DFT results

When rhombohedral NiTe (space group R-3m) (r²SCAN geometry) is calculated with HSE06 + Boltzmann transport with a constant mean free path (remark: not checked against measurements; without dispersion, so weakly bound layers or chains may lie too far apart), the transverse orbital magnetoresistance Δρ/ρ (averaged over three axes, with field times mean free path at 100 T nm) is 0.59 %, the transverse orbital magnetoresistance Δρ/ρ (averaged over three axes, with field times mean free path at 1000 T nm) is 19 %, the longitudinal orbital magnetoresistance Δρ/ρ (averaged over three axes, with field times mean free path at 100 T nm) is 0.27 % and the longitudinal orbital magnetoresistance Δρ/ρ (averaged over three axes, with field times mean free path at 1000 T nm) is 8.7 %.
When V5SiB2 (space group I4/mcm) (r2SCAN structure) is calculated with HSE06 + Boltzmann transport with a constant mean free path (remark: not checked against measurements), the transverse orbital magnetoresistance Δρ/ρ (averaged over three axes, with field times mean free path at 100 T nm) is 1.8 %, the transverse orbital magnetoresistance Δρ/ρ (averaged over three axes, with field times mean free path at 1000 T nm) is 54 %, the longitudinal orbital magnetoresistance Δρ/ρ (averaged over three axes, with field times mean free path at 100 T nm) is 0.60 % and the longitudinal orbital magnetoresistance Δρ/ρ (averaged over three axes, with field times mean free path at 1000 T nm) is 11 %.
We ran HSE06 + Boltzmann transport with a constant mean free path on YPt2In (space group P63/mmc) (r2SCAN structure) (remark: not checked against measurements) and found that its transverse orbital magnetoresistance Δρ/ρ (averaged over three axes, with field times mean free path at 100 T nm) is 1.2 %, its transverse orbital magnetoresistance Δρ/ρ (averaged over three axes, with field times mean free path at 1000 T nm) is 35 %, its longitudinal orbital magnetoresistance Δρ/ρ (averaged over three axes, with field times mean free path at 100 T nm) is 0.59 % and its longitudinal orbital magnetoresistance Δρ/ρ (averaged over three axes, with field times mean free path at 1000 T nm) is 14 %.
We ran r2SCAN + SOC + Boltzmann transport with a constant mean free path on fcc La (space group Fm-3m) (r²SCAN geometry) (remark: not checked against measurements; the structure isn't fully relaxed; the lattice has imaginary phonons at 295 K in one or more functionals) and found that its transverse orbital magnetoresistance Δρ/ρ (averaged over three axes, with field times mean free path at 100 T nm) is 1.1 %, its transverse orbital magnetoresistance Δρ/ρ (averaged over three axes, with field times mean free path at 1000 T nm) is 33 %, its longitudinal orbital magnetoresistance Δρ/ρ (averaged over three axes, with field times mean free path at 100 T nm) is 0.73 % and its longitudinal orbital magnetoresistance Δρ/ρ (averaged over three axes, with field times mean free path at 1000 T nm) is 19 %.
We ran PBEsol + Boltzmann transport with a constant mean free path on cubic Sc3SnB (space group Pm-3m) (r²SCAN geometry) (remark: not checked against measurements) and found that its transverse orbital magnetoresistance Δρ/ρ (averaged over three axes, with field times mean free path at 100 T nm) is 7.3 %, its transverse orbital magnetoresistance Δρ/ρ (averaged over three axes, with field times mean free path at 1000 T nm) is 150 %, its longitudinal orbital magnetoresistance Δρ/ρ (averaged over three axes, with field times mean free path at 100 T nm) is 4.1 % and its longitudinal orbital magnetoresistance Δρ/ρ (averaged over three axes, with field times mean free path at 1000 T nm) is 41 %.
When C15 Al2Y (r²SCAN geometry) is calculated with LAK + Boltzmann transport with a constant mean free path (remark: not checked against measurements), the transverse orbital magnetoresistance Δρ/ρ (averaged over three axes, with field times mean free path at 100 T nm) is 2.2 %, the transverse orbital magnetoresistance Δρ/ρ (averaged over three axes, with field times mean free path at 1000 T nm) is 53 %, the longitudinal orbital magnetoresistance Δρ/ρ (averaged over three axes, with field times mean free path at 100 T nm) is 1.2 % and the longitudinal orbital magnetoresistance Δρ/ρ (averaged over three axes, with field times mean free path at 1000 T nm) is 18 %.
We ran HSE06 + Boltzmann transport with a constant mean free path on CrB-type TaB (geometry optimized at the r²SCAN level, axis convention c < a < b) (remark: not checked against measurements) and found that its transverse orbital magnetoresistance Δρ/ρ (averaged over three axes, with field times mean free path at 100 T nm) is 1.5 %, its transverse orbital magnetoresistance Δρ/ρ (averaged over three axes, with field times mean free path at 1000 T nm) is 50 %, its longitudinal orbital magnetoresistance Δρ/ρ (averaged over three axes, with field times mean free path at 100 T nm) is 0.92 % and its longitudinal orbital magnetoresistance Δρ/ρ (averaged over three axes, with field times mean free path at 1000 T nm) is 27 %.
When ZrNiSb (space group Pnma) (r2SCAN structure, axes b < a < c) is calculated with r2SCAN + SOC + Boltzmann transport with a constant mean free path (remark: not checked against measurements), the transverse orbital magnetoresistance Δρ/ρ (averaged over three axes, with field times mean free path at 100 T nm) is 2.3 %, the transverse orbital magnetoresistance Δρ/ρ (averaged over three axes, with field times mean free path at 1000 T nm) is 51 %, the longitudinal orbital magnetoresistance Δρ/ρ (averaged over three axes, with field times mean free path at 100 T nm) is 0.79 % and the longitudinal orbital magnetoresistance Δρ/ρ (averaged over three axes, with field times mean free path at 1000 T nm) is 17 %.